Calculated properties

At the DD-RSH-CAM level, substitutional sulfur on the nitrogen site (SN) in ordered Sc0.125Al0.875N (space group Cm, no. 8) (an ordered alloy, on the 2a site with 4 Al neighbours at a mean 1.94 Å) shows a shortest S–Al separation, defect charge +1 of 2.25 angstrom and a magnitude of the S displacement from its lattice site for defect charge +1 of 0.07 angstrom.